First-principles data

Task: estimate the LDA result for CoPdCu2In [P3m1] (on the lattice of CoPdAu2In).
Answer: near-Fermi-level density of states (DOS, window half-width ≈ 0.2 eV) 1.487 states/eV per atom, DOS spin polarization near EF -73.03 % and largest atomic spin magnetic moment 1.827 Bohr magnetons

Task: estimate the SOGGA result for BaAgSn [P4/nmm].
Answer: near-Fermi-level density of states (DOS, window half-width ≈ 0.2 eV) 0.682 states/eV per atom